Simulation summary

crystal, case, method, remark, quadrupole coupling C_Q of ¹⁷O [MHz], field-gradient asymmetry η
amorphous InGaZnO4 (a-InGaZnO4), "O atom (bonded to 1 In, 1 Ga and 1 Zn; 3.31 Å from the defect) at an O vacancy holding two H (charge 0; as two H on metals; the missing O was bonded to 1 Ga and 2 Zn; nearest metals Zn at 1.5 Å, Zn at 2.7 Å, Zn at 2.8 Å, Zn at 3.5 Å and Ga at 3.5 Å)", r2SCAN, such values missed their lab check; a learned potential made the glass; the structure isn't a minimum in HSE06; includes a lasting rearrangement of the glass, 4.74, 0.52